DFT results

* Cu2BeSnS4 (I-4, no. 82): r2SCAN E_f -0.62 eV per atom
* α-Si3N4 (P31c, no. 159): r2SCAN+rVV10 E_f -1.34 eV per atom; vs experimental value: formation enthalpy = -828.9 kJ/mol, or -1.227 eV/atom (α)
* Mg3V2O8 (Cmce): r2SCAN E_f -2.84 eV per atom
* BaAl2H8 (R-3m, no. 166): r2SCAN E_f -0.27 eV per atom
* Zr8Bi (Cmcm): r2SCAN E_f -0.09 eV per atom
* MgNi3H6 (R-3m, no. 166): r2SCAN E_f -0.05 eV per atom
* olivine-type Mg2SiSe4: r2SCAN E_f -1.08 eV per atom
* Ni2GaGe (P21, no. 4): r2SCAN+rVV10 E_f -0.30 eV per atom
* Sb3Te (Cmcm, no. 63): r2SCAN+rVV10 E_f 0.04 eV per atom
* SrZnAsF (P4/nmm, no. 129): r2SCAN E_f -2.12 eV per atom
* Cu2CdGeTe2Se2 (C2, no. 5): r2SCAN E_f -0.32 eV per atom
* In2Cr3O8 (C2): HSE06 E_f -1.96 eV per atom